Computed values

bare Rh(111), ordered monolayer of the carboxylic acid C11H5F17O2 (R-COOH → RCOO* + ½ H2, R = 1H,1H,2H,2H-perfluorodecyl), 2.3 molecules per nm², 1 per cell by rev-vdW-DF2 -> number of gauche torsions along the tails, N_g 0 per cell, average number of bonds between adsorbate and surface, N_b 2 per molecule, mean molecule–substrate oxygen–rhodium bond distance 2.08 Å
clean NiAl(110) surface, ordered monolayer of the thiol C6H5F9S (R-SH → RS* + ½ H2, R = 1H,1H,2H,2H-perfluorohexyl), 2.47 molecules per nm², 2 per cell by rev-vdW-DF2 -> number of gauche torsions along the tails, N_g 0 per cell, average number of bonds between adsorbate and surface, N_b 2.5 per molecule, mean molecule–substrate sulfur–nickel bond distance 2.32 Å, mean molecule–substrate sulfur–aluminum bond distance 2.38 Å